DFT results

## trigonal Hf₂Nb₃WN₆ [P3m1]
DFT-PBEsol results
density of states within about 0.4 eV of the Fermi energy: 0.318 states/eV per atom

## orthorhombic PbSiGe₂ [Pmn2₁], neutral lead vacancy (V_Pb), relative to the pure elements, supercell of 32 atoms
DFT-PBE results
formation energy: 1.3 eV

## cubic SnCa₃Hf₄O₁₂ [Im3̄]
DFT-PBE results
conduction-band effective mass: 0.64 m_0

## monoclinic ordered Zr₀.₅Ti₀.₅O₂ [P2₁/m]
DFT-PBEsol results
volume per atom: 19 A^3/atom

## rhombohedral MgSeO [R3], nitrogen incorporated on the oxygen sublattice (N_O) (site 2 of 2), on 1 of 8 sublattice sites
DFT (LDA) results
remark: doubtful
M_tot per cell: 0.000 μ_B
maximum site-projected spin moment: 0.000 μ_B

## MoSTe [P-3m1], sheet, 2 layers
DFT-r2SCAN results
EA: 5.1 eV

## monoclinic Sn₇S₂Se₅ [C2/m], (110)-oriented surface, 8.1 Å thin film
HSE06@PBE results
computed band gap E_g: 1.2 eV

## rock-salt LiCl, (110)-oriented surface, 14.6 Å thin film
HSE06@PBE results
EA: 1.4 eV